First-principles data

Q: What does r²SCAN+rVV10//rev-vdW-DF2 give for the CHCCCH2CHC/Ir(111) adsorption system (remark: the same calculation in rev-vdW-DF2 missed its lab check)?
A: The formation energy relative to CH4(g) and H2(g) is 6.13 eV.

Task: estimate the ωB97M-V//ωB97X-D3(BJ) result for gas-phase decomposition of the GeH3(SH)⁻ anion to SH⁻ and neutral GeH3 (remark: not checked against measurements; the ion is at best metastable).
Answer: energy change on dissociation at 0 K 0.88 eV

Task: estimate the HSE06 on r²SCAN geometries result for an O atom (neighbours Ga at 1.93 Å (which has 5 O), Zn at 1.98 Å (4 O), In at 2.20 Å (6 O), In at 2.26 Å (5 O); 2.48 Å from the defect) at an O vacancy holding one H (charge +1; as H on metal; the missing O was bonded to 3 In and 1 Zn; nearest metals In at 2.1 Å, In at 2.3 Å, Zn at 2.3 Å, In at 2.4 Å and Zn at 3.2 Å) in amorphous 4:2:3 indium-gallium-zinc oxide (remark: such values missed their lab check; a learned potential made the glass; the sign means little, as η is near 1).
Answer: C_Q(¹⁷O) 2.41 MHz and η_Q 0.97

Task: estimate the rev-vdW-DF2 on r²SCAN+rVV10 geometries result for one CO molecule in SiO2 with an amorphous structure (remark: not checked against measurements; a learned potential made the glass).
Answer: median permeation activation energy E_P (5 cells, maximum along the most favorable pathway through the glass, measured from the free gas) 0.83 eV and diffusion energy barrier ΔE_diff (top of the easiest pathway through the glass, with the lowest-energy site as zero), median value for 5 cells 1.08 eV

Q: What does PBE0-D3(BJ)//ωB97X-D3(BJ) give for the gas-phase dissociation MoOCl(OEt) → MoCl(OEt) + O (remark: not checked against measurements)?
A: The bond dissociation energy at 0 K is 6.51 eV.

Q: What does DFT-PBEsol give for the band of the Si-H stretch of SiH bonded to Ge and two Si (one mode per cell) at the reacting site after the step Si2H6(g) → Si2H5* + H* (at the two atoms of one dimer (bare Si and bare Ge)) on clean Si(001)-(2×1) surface (slab model with a cell area of 2.4 nm²) (remark: not checked against measurements; the product may have lower forms)?
A: The I_IR per cell (E ⊥ surface) is 7.4 km/mol.

Q: What does RPBE//rev-vdW-DF2 give for NH3 adsorbed on Ru(10-11) (remark: the same calculation in rev-vdW-DF2 missed its lab check on binding energies)?
A: The G_ads (harmonic), 10 Pa, 200 °C is 0.38 eV, the G_ads (harmonic), 10 Pa, 300 °C is 0.59 eV and the G_ads (harmonic), 10 Pa, 400 °C is 0.80 eV.

Task: estimate the r²SCAN+rVV10 result for lithium and indium co-doped zinc blende ZnO, 4.17 at.% Li and 4.17 at.% In on the cation sublattice (unstressed, disorder represented by a single Zn44Li2In2O48 quasirandom cell).
Answer: average volume per cation 23.57 Å^3

Task: estimate the ωB97M-V/SMD//B3LYP-D4 result for HCl-mediated Si–O bond scission in the SiO2 model cluster Si(OSiH3)3-OH in water (3 extra explicit H2O, [preassociated etchant] = 1 M, associative alternative to the lowest-energy path found) (remark: this method missed its lab check).
Answer: ΔG‡(25 °C, largest rise from reactants or any earlier minimum) 79.6 kJ/mol

Q: What does r²SCAN-D4//ωB97X-D3(BJ) give for the gas-phase reaction e + MoO2F → MoOF + O⁺ + 2e (remark: not checked against measurements)?
A: The thermodynamic threshold energy at 0 K is 20.18 eV.

Task: estimate the HSE06 on r²SCAN+rVV10 geometries result for Pca2₁ ZrO2 with 12.5% Y on cation sites, compensated by vacancies on 3.12% of O sites ((111) film, ε_xx = ε_yy = +2%, single SQS cell (Zr28Y4O62)) (remark: not checked against measurements; the polar phase is strongly distorted; a more distorted form of the stress-free polar phase is lower).
Answer: computed energy band gap (counting any defect levels) 5.02 eV

Q: What does ωB97M-V//r²SCAN+rVV10 give for SiMe3Cl adsorbed on bare monoclinic HfO2(001) (not dissociated, surface concentration 0.95E14 cm-2) (remark: not checked against measurements; the surface is metastable, as it has a lower form; at best metastable, as a reacted form is lower in r2SCAN+rVV10; a bond of the surface opens)?
A: The E_ads (negative for stable adsorption) is -1.38 eV.